Crystal & Case & Functional & Remark & ¹⁷⁷Hf A-tensor eigenvalue of smallest magnitude [MHz] & Principal component of A(¹⁷⁷Hf) with the second-largest magnitude [MHz] & Largest-magnitude principal value of the ¹⁷⁷Hf hyperfine tensor [MHz] \\
\hline
zircon-type hafnium orthosilicate & B at the Si position ($\mathrm{B_{Si}}$), charge 0, spin 1/2, about Cs symmetry, nucleus: Hf with 8 O at 2.08 to 2.37 Å, 2.37 Å from the atom with the most spin & HSE06 & the isotropic part lacks core polarization & -9.37 & -9.64 & -11.0 \\